Task: estimate the HISS result for Be on the Al site in sapphire (Al2O3) (net spin 3 μB at charge +2 and 2 μB at charge +1) (remark: the spin is unsure; this method missed its lab check).
Answer: (2+/1+) charge transition level above the VBM 0.89 eV and (2+/1+) charge transition level below the CBM 8.55 eV

Task: estimate the r²SCAN with HSE06 band edges result for Ba on the Ta site in ferroelectric LiTaO3 (R3c) (remark: the host's gap is unsure; the carriers probably lie mostly on the host's atoms).
Answer: (3+/1+) charge transition level above the VBM 1.52 eV, (3+/1+) charge transition level below the CBM 3.92 eV, (1+/1-) charge transition level above the VBM 1.57 eV, (1+/1-) charge transition level below the CBM 3.87 eV, (1-/3-) charge transition level above the VBM 2.12 eV and (1-/3-) charge transition level below the CBM 3.32 eV

Q: What does r2SCAN give for one extra Ir atom in carbon-doped silicon oxide (SiCOH) with a 1:3 methyl-to-Si ratio (mean over cells' lowest sites) (remark: not checked against measurements; the glass is a bond-switching model; inside a band)?
A: The (2+/1+) charge transition level above the VBM is -0.29 eV.

Q: What does r²SCAN+rVV10 give for magnesium atom replacing sulfur in a free-standing 2H-WS2 monolayer (remark: such values missed their lab check)?
A: The (2+/1+) charge transition level above the VBM is -0.56 eV, the (2+/1+) charge transition level below the CBM is 2.54 eV, the Fermi-level position of the +2/+1 charge-state transition, with the vacuum level as zero is -6.52 eV, the (1+/0) charge transition level above the VBM is 0.54 eV, the (1+/0) charge transition level below the CBM is 1.43 eV and the Fermi-level position of the +1/0 charge-state transition, with the vacuum level as zero is -5.41 eV.

Q: What does DD-r²SCAN give for S on O's site next to Zr on Hf's site in monoclinic HfO2 (P21/c) (in its lowest form at each charge) (remark: its two charges lie on unlike sites or axes; not checked against measurements)?
A: The (0/1-) charge transition level above the VBM is 5.83 eV, the pressure coefficient of ε(0/-1) − E_V is 24 meV/GPa and the pressure derivative of the (0/-1) level depth below the conduction-band minimum is -16 meV/GPa.

Task: estimate the HSE06 result for interstitial Mo in Si2CN4 (Aea2) (remark: a lower state may be missing; less sure for a partly filled d or f shell; a charge may not be stable; the carriers may be the host's own; the host's gap may be too narrow; this method missed its lab check).
Answer: (2-/3-) charge transition level above the VBM 5.35 eV, (2-/3-) charge transition level below the CBM 0.43 eV, (3-/4-) charge transition level above the VBM 5.45 eV and (3-/4-) charge transition level below the CBM 0.33 eV

Task: estimate the HSE06 result for Fe on the Hf site in ordered Hf0.5Zr0.5O2 (Pc) (net spin 4 μB at charge +2 and 5 μB at charge +1, in a metastable form at charge +1) (remark: the same atoms are lower as another defect; the host itself traps this carrier about as well).
Answer: (2+/1+) charge transition level above the VBM 0.63 eV and (2+/1+) charge transition level below the CBM 4.99 eV

Q: What does HSE06 give for interstitial Cu in h-BN (P63/mmc) (remark: a lower state may be missing; less sure for a partly filled d or f shell; a charge may not be stable; the host's gap may be too narrow; this method missed its lab check)?
A: The (1+/0) charge transition level above the VBM is 4.36 eV, the (1+/0) charge transition level below the CBM is 1.15 eV, the (0/1-) charge transition level above the VBM is 4.55 eV and the (0/1-) charge transition level below the CBM is 0.97 eV.

Task: estimate the HSE06 result for a Pd interstitial defect in ordered InAs0.25P0.75 (P-43m) (an ordered alloy) (remark: a lower state may be missing; less sure for a partly filled d or f shell; this method missed its lab check).
Answer: (1+/0) charge transition level above the VBM 0.13 eV and (1+/0) charge transition level below the CBM 1.01 eV

Q: What does G0W0 from r²SCAN + r²SCAN relaxation energies give for Si on the O site in cubic La2O3 (remark: r2SCAN misplaces the host's 4f levels; an unsure finite-size correction; the host's gap may be too narrow; not converged with the cell's size; not checked against measurements)?
A: The (5+/4+) charge transition level above the VBM is 2.97 eV.

Q: What does DD-RSH-CAM give for C on the Zn site in zincblende ZnS?
A: The (2+/1+) charge transition level above the VBM is 1.02 eV, the (2+/1+) charge transition level below the CBM is 3.07 eV, the (1+/1-) charge transition level above the VBM is 2.67 eV and the (1+/1-) charge transition level below the CBM is 1.42 eV.

Q: What does r2SCAN give for a complex of Al on the Si site and a vacant C site in 4H-SiC (P6_3mc) (on the hexagonal site of C and the quasi-cubic site of Si, net spin 0 μB at charge +1 and 1 μB at charge 0, in a metastable form at charge +1) (remark: this method missed its lab check)?
A: The (1+/0) charge transition level above the VBM is 1.52 eV and the (1+/0) charge transition level below the CBM is 1.09 eV.